{"formula": "hydroxylated α-cristobalite SiO₂(101) (single silanols, 4.9 OH/nm²)", "case": "loss peak (mostly the O-H stretch of weakly hydrogen-bonded OH bonded to Si) in the infrared difference spectrum (after less before, reacting groups only, field normal to the surface, 20 cm-1 line width) of the step Ga-O-H* + HfCl4 → Ga-O-HfCl3* + HCl (earlier: GaMe3 binds at O-H and loses Me as CH4, then H2O replaces the grafted group's Me with OH, releasing CH4 (twice)), 1.6 nm² cell", "xc": "r²SCAN+rVV10", "remark": "not checked against measurements; the product may have lower forms", "infrared intensity lost (per cell, as that of one line of the same height) [km/mol]": 2.9}
{"formula": "AlN(10-10), with one NH2 on each top Al and one H on each top N", "case": "loss peak (mostly the antisymmetric N-H stretch of weakly hydrogen-bonded NH2 bonded to Al) in the infrared difference spectrum (after less before, reacting groups only, field normal to the surface, 20 cm-1 line width) of the step N-H* + HfCl4 → N-HfCl3* + HCl, 0.9 nm² cell", "xc": "r²SCAN+rVV10", "remark": "not checked against measurements; noisy force constants; the product may have lower forms", "infrared intensity lost (per cell, as that of one line of the same height) [km/mol]": 1.0}
{"formula": "amorphous InGaZnO4 with 6.9 OH per nm²", "case": "loss peak (mostly the O-H stretch of weakly hydrogen-bonded OH bonded to Ga and In) in the infrared difference spectrum (after less before, reacting groups only, field normal to the surface, 20 cm-1 line width) of the step O-H* + O-Si(SiCl3)Cl2* → (O)2Si(SiCl3)Cl* + HCl (earlier: Si2Cl6 binds at O-H and loses Cl as HCl; SiCl3 = trichlorosilyl), 1.2 nm² cell", "xc": "r²SCAN+rVV10", "remark": "not checked against measurements; one small patch, and a learned potential made the glass; the product may have lower forms", "infrared intensity lost (per cell, as that of one line of the same height) [km/mol]": 33}
{"formula": "a-Al₂O₃ terminated by OH at an areal density of 7.2 nm⁻²", "case": "loss peak (mostly the O-H stretch of hydrogen-bonded OH bonded to two Al; the lower in wavenumber of 2 such) in the infrared difference spectrum (after less before, reacting groups only, field normal to the surface, 20 cm-1 line width) of the step O-H* + HfCl4 → O-HfCl3* + HCl, 1.1 nm² cell", "xc": "r²SCAN+rVV10", "remark": "not checked against measurements; one small patch, and a learned potential made the glass; other bonds also changed, which the equation doesn't show; the product may have lower forms", "infrared intensity lost (per cell, as that of one line of the same height) [km/mol]": 51}